formula & case & theory & remark & ¹⁷O QCC (C_Q) [MHz] \\
\hline
amorphous InGaZnO4 (a-InGaZnO4) & O atom (bonded to 1 In, 1 Ga and 1 Zn; to 1 In, 1 Ga and 2 Zn without the defect; 3.28 Å from the defect) at an O vacancy (charge +2; the missing O was bonded to 1 In, 1 Ga and 2 Zn; nearest metals Ga at 2.0 Å, Zn at 2.1 Å, Zn at 2.2 Å, In at 2.4 Å and Ga at 3.5 Å) & HSE06 on r2SCAN geometries & such values missed their lab check; a learned potential made the glass & 4.41 \\